Formula; System; Functional; Remark; Result
bare W(110); "B atom (in BH2; bonded to 2 H, and to 4 W of the surface) of reacted B2H6 (split into BH3 (on W), BH2 (on W) and H (on W)), coverage 0.88 per nm²"; r2SCAN+rVV10; other products may be lower; "shortest B-H bond distance 1.20 Å; maximum bond distance r_max(B–H) 1.31 Å; distance from B to the nearest surface W atom 2.20 Å; d_max(B–W) to the surface 2.80 Å; height h above the top non-H atom of the adsorbate-free slab 1.6 Å"
clean Ir(111) surface; "B atom (in B2H3; bonded to 2 H and B, and to 2 Ir of the surface; one of 2 alike) of reacted B2H6 (split into B2H3 (on Ir) and 3 × H (on Ir)), θ = 0.98 nm⁻²"; r2SCAN+rVV10; other products may be lower; "shortest B-H bond distance 1.20 Å; maximum bond distance r_max(B–H) 1.34 Å; B–B bond length 1.85 Å; distance from B to the nearest surface Ir atom 2.12 Å; d_max(B–Ir) to the surface 2.14 Å; height h above the top non-H atom of the adsorbate-free slab 1.7 Å"
clean Ru(0001) surface; "B atom (in B2H5; bonded to 3 H and B, and to 3 Ru of the surface) of reacted B2H6 (split into B2H5 (on Ru) and H (on Ru)), θ = 0.99 nm⁻²"; r2SCAN+rVV10; other products may be lower; "shortest B-H bond distance 1.27 Å; maximum bond distance r_max(B–H) 1.36 Å; B–B bond length 1.86 Å; distance from B to the nearest surface Ru atom 2.18 Å; d_max(B–Ru) to the surface 2.43 Å; height h above the top non-H atom of the adsorbate-free slab 1.7 Å"
gaseous diborane (B2H6); "B atom (bonded to 4 H and B; one of 2 alike), isolated molecule"; r2SCAN+rVV10; -; "shortest B-H bond distance 1.19 Å; maximum bond distance r_max(B–H) 1.31 Å; B–B bond length 1.75 Å"
Si(100)-(2×1) with two H atoms per dimer, one at each end; "B atom (in B2H5; bonded to 3 H and B, and to Si of the surface) of the adsorbed product of the step Si-H* + B2H6 → Si-B2H5* + H2, θ = 0.85 nm⁻²"; r2SCAN+rVV10; the product may have lower forms; "shortest B-H bond distance 1.19 Å; maximum bond distance r_max(B–H) 1.31 Å; B–B bond length 1.76 Å; adsorbate–surface B–Si bond length 2.02 Å; height h above the top non-H atom of the adsorbate-free slab 1.9 Å"